formula & symmetry & case & theory & remark & static permittivity & experimental value \\
\hline
triclinic Al$_2$Be$_2$Si$_2$P$_5$N & #1 & -3.6% uniaxial strain along [100], other dimensions held & GGA-PBEsol & doubtful & 13 & - \\
monoclinic ThAg$_2$Rb$_2$S$_4$ & #12 & - & GGA-PBEsol & - & 12 & - \\
monoclinic Zn$_2$Cd$_2$SeTe$_3$ & #8 & on the lattice of Mg2Zn2SeTe3 & r²SCAN & doubtful & 10 & - \\
rhombohedral Al$_3$RhS$_6$ & #148 & +1.6% uniaxial strain along [0001], other dimensions held & GGA-PBEsol & doubtful & 17 & - \\
zinc-blende ZnSe & F-43m & -1.5% uniaxial strain along [001] & SOGGA & doubtful & 10 & unstrained ZnSe (zincblende, F-43m): static permittivity = 9.2 \\
tetragonal Al$_2$MgTe$_4$ & #82 & - & N12 & - & 9 & - \\
monoclinic InAl$_3$Si$_2$S$_2$ & #5 & - & r²SCAN & - & 13 & - \\
trigonal SnCaSeO$_6$ & #149 & - & GGA-PBEsol & - & 11 & - \\
trigonal Cd$_2$MgSTe$_2$ & #156 & - & GGA-PBEsol & doubtful & 11 & - \\
orthorhombic Zn$_2$Li$_2$RbCsO$_4$ & #21 & -1% uniaxial strain along [001] & r²SCAN & - & 13 & - \\
orthorhombic Ga$_2$InP$_3$ & #36 & -2.4% biaxial strain in the (100) plane & r²SCAN & - & 11 & - \\
tetragonal AlLiS$_2$ & #115 & - & GAM & - & 7 & - \\